Computed values

According to r2SCAN+rVV10, Mg3 Nb6 O11 in #164 has a magnetic moment of 0.00 μB per atom.

According to r²SCAN, Hf6 Po2 S1 in #164 has a volume of 22.8 Å³ per atom.

At the HSE06+D3 level, As1 Hg2 I1 in #122 shows a calculated smallest direct band-gap energy E_g,dir of 0.64 eV, a bandgap calculated with spin–orbit coupling (SOC) of 0.48 eV, a density of 7.59 g/cm3 and an energy above the lowest-energy combination of other phases of 64 meV/atom.

According to r²SCAN, Ta1 Tc2 V1 in #225 has a density of 11.98 g/cm3, an energy above the lowest-energy combination of other phases of 49 meV/atom, a cohesive energy E_c of 6.75 eV per atom and a N(E_F) of 0.31 per eV per atom.

According to Boltzmann equation in r2SCAN, ferroelectric orthorhombic HfO2 has a wave-like tunneling fraction of the lattice thermal conductivity at 300 K from the Boltzmann transport equation with r2SCAN of 3.39 %, a r2SCAN anisotropy ratio (max/min) of the lattice thermal conductivity κ_L at 300 K of 1.2, a lowest directional κ_L at 300 K (r2SCAN) of 10.26 W/(m K), a mean phonon Γ/ω (r2SCAN, 300 K) of 1.7 % and a mean κ_lat at T = 300 K obtained by solving the phonon Boltzmann equation with r2SCAN force constants of 11.02 W/(m K). Experimentally, HfO2 (phase not stated) has a thermal conductivity of 1.73 W/(m K) (ceramic, density 9.0 g/cm3).

According to r²SCAN, O12 Ta4 Tl3 in #166 has a density of 8.54 g/cm3, an energy above the lowest-energy combination of other phases of 80 meV/atom, a cohesive energy E_c of 6.27 eV per atom and a N(E_F) of 0.40 per eV per atom.

At the Boltzmann equation in r2SCAN level, MgAs2O6 in P-31m (temperature: 300) shows a mean κ_lat at T = 300 K obtained by solving the phonon Boltzmann equation with r2SCAN force constants of 19.73 W/(m K), a lowest directional κ_L at 300 K (r2SCAN, phonon BTE) of 9.39 W/(m K), a max-to-min anisotropy ratio of the phonon thermal conductivity at 300 K from r²SCAN BTE calculations of 2.65, a mean phonon Γ/ω at 300 K (r2SCAN BTE) of 0.89 % and a wave-like tunneling fraction of the lattice thermal conductivity at 300 K from the Boltzmann transport equation with r2SCAN of 1.44 %.

At the HSE06 level, P2 Si3 Zn1 in #119 shows a volume of 19.5 Å³ per atom.

According to r2SCAN+rVV10, Ba1 Cs1 P1 in #129 has a volume of 41.7 Å³ per atom.

According to r²SCAN, half-Heusler MgAgAs has a ΔH_f of -0.39 eV per atom.

According to PBEsol, the (11-22) surface of Hf2Ti3RhSb3 in P63/mcm has a workfunction of 3.95 eV.

At the r²SCAN level, Ga3P3N8 in P-1 shows a volume of 11.0 Å³ per atom.